DFT results

Rh(acac)(CO)2 adsorbed on Rh(111) precovered with 5.1 C2H5 per nm², 1.57 nm² cell, acac: acetylacetonate
functional: rev-vdW-DF2
net Bader charge of the adsorbate: -0.47 e
adsorbate-induced work function change: -0.35 eV
highest harmonic vibrational frequency of the adsorbate: 3110 1/cm

HBr adsorbed on Mo(321) precovered with 7.2 Br per nm², 1.11 nm² cell
functional: rev-vdW-DF2
net Bader charge of the adsorbate: 0.02 e
adsorbate-induced work function change: -0.10 eV
highest harmonic vibrational frequency of the adsorbate: 2207 1/cm

AlH(CH3) adsorbed on Al/Sc-terminated Al3Sc(111) precovered with 2.5 (MeCp) per nm², slab cell with a surface area of 2.03 nm²
functional: rev-vdW-DF2
remark: the surface itself rearranges; may include a further rebuilding of the surface
net Bader charge of the adsorbate: -0.26 e
adsorbate-induced work function change: 0.06 eV
highest harmonic vibrational frequency of the adsorbate: 3025 1/cm

Ru(dmbd)(CO)3 adsorbed on Ru(10-15) precovered with 11.8 H per nm², 1.69 nm² cell, dmbd: 2,3-dimethylbutadiene
functional: rev-vdW-DF2
remark: an adsorbed state may be short-lived; it may split as it lands
net Bader charge of the adsorbate: -0.92 e
adsorbate-induced work function change: -0.70 eV
highest harmonic vibrational frequency of the adsorbate: 3082 1/cm